## α-cristobalite SiO$_2$(101) with a single-silanol density of 4.9 nm⁻², reaction O-AlMe(OiPr)* + H2 → O-AlH(OiPr)* + CH4 (co-reactant's ligand exchange; following O-H* + AlMe2(OiPr) → O-AlMe(OiPr)* + CH4; the grafted Al is bonded to one O and one OH of the surface), 1.63 nm² supercell
r²SCAN+rVV10 results
slab HOMO energy vs. vacuum before reaction: -6.75 eV
slab LUMO energy relative to vacuum before the reaction step: -1.47 eV
change in the supercell dipole moment along the outward surface normal from the pre-reaction surface to the TS: 0.12 e Å

## (110) surface of germanium with every outermost atom terminated by a single hydrogen atom, etch step (*Ge)(*GeH)2GeH → the surface without it + GeH2(g) (GeH2 leaving, with its neighbour's H), 1.36 nm² surface cell
r²SCAN+rVV10 results
remark: its k-points omit Γ, so the gap may be too wide
slab HOMO energy vs. vacuum before the reaction step: -4.97 eV
lowest unoccupied level of the slab relative to the vacuum level before reaction: -2.84 eV

## hydrogen-terminated Si(001)-2×1 surface, reaction CH3(g) + H* → CH4(g) (abstraction by a radical) at a surface Ge atom next to Ge, 2.36 nm² supercell
r²SCAN+rVV10 results
remark: its k-points omit Γ, so the gap may be too wide
slab HOMO energy vs. vacuum before reaction: -5.38 eV
slab LUMO energy relative to vacuum before the reaction step: -3.39 eV
highest occupied orbital energy E$_{HOMO}$ of the reacted slab (vacuum level at zero, any gaseous product desorbed): -5.11 eV

## hydroxylated monoclinic HfO$_2$(-111) surface bearing 2.3 terminal OH and 2.3 bridging OH per nm², reaction O-H* + O-Si(SiCl3)Cl2* → (O)2Si(SiCl3)Cl* + HCl (later ligand exchange; following O-H* + Si2Cl6 → O-Si(SiCl3)Cl2* + HCl; the grafted Si is bonded to one OH of the surface; SiCl3 = trichlorosilyl), 1.31 nm² supercell
r²SCAN+rVV10 results
remark: a surface group had already gained or lost an atom, unlike in the equation; the starting fragment isn't quite the equation's
slab HOMO energy vs. vacuum before reaction: -7.11 eV
slab LUMO energy relative to vacuum before the reaction step: -2.56 eV
highest occupied orbital energy E$_{HOMO}$ of the reacted slab (vacuum level at zero, any gaseous product desorbed): -7.26 eV
energy of the slab's lowest unoccupied state relative to the vacuum level after reaction and removal of any gas-phase product: -2.74 eV

## hydroxylated wurtzite ZnO(10-10), with 3.0 terminal OH, 3.0 bridging OH and 3.0 H2O per nm², reaction O-H* + MoO2Cl2 → O-MoO2Cl* + HCl (first ligand exchange), 1.34 nm² cell
r²SCAN+rVV10 results
remark: other bonds change too
highest occupied orbital energy E$_{HOMO}$ of the reacted slab (vacuum level at zero, any gaseous product desorbed): -7.03 eV
energy of the slab's lowest unoccupied state relative to the vacuum level after reaction and removal of any gas-phase product: -5.24 eV
Δμ$_⊥$ per cell after the step vs. the surface before it (positive outward, any gas product removed): -0.87 e Å

## hydrogen-passivated Si(100)-2×1 surface with one H bonded to each dimer Si atom, reaction Si-H* + La(iPrCp)3 → Si-La(iPrCp)2* + iPrCpH (ligand exchange on a hydrogen-ended surface), 1.18 nm² supercell
r²SCAN+rVV10 results
remark: its k-points omit Γ, so the gap may be too wide
slab HOMO energy vs. vacuum before reaction: -5.26 eV
slab LUMO energy relative to vacuum before the reaction step: -3.56 eV
highest occupied orbital energy E$_{HOMO}$ of the reacted slab (vacuum level at zero, any gaseous product desorbed): -4.47 eV
energy of the slab's lowest unoccupied state relative to the vacuum level after reaction and removal of any gas-phase product: -2.88 eV

## clean bixbyite Y$_2$O$_3$(111) surface, etch step *Y + *OH + HF(g) → *Y-F + H2O(g) (HF turning OH into H2O; once the site has reacted with 1 HF), 1.94 nm² surface cell
r²SCAN+rVV10 results
highest occupied orbital energy ε$_{HOMO}$ of the slab relative to E$_{vac}$ (post-step, any volatile product removed): -5.73 eV
lowest unoccupied energy level of the slab relative to vacuum after the reaction step and removal of any gaseous product: -2.22 eV
change in supercell dipole along the outward surface normal, from the pre-reaction surface to the post-reaction surface free of gaseous products: -0.17 e Å

## fluorinated rutile GeO$_2$(110) (5.6 nm⁻² terminal F, 5.6 nm⁻² bridging F), etch step *GeF + HF(g) → *GeF-F + H (on 1 O) (HF splitting its H-F bond), 1.07 nm² surface cell
r²SCAN+rVV10 results
remark: sensitive to the slab's thickness
slab HOMO energy vs. vacuum before the reaction step: -9.76 eV
lowest unoccupied level of the slab relative to the vacuum level before reaction: -7.01 eV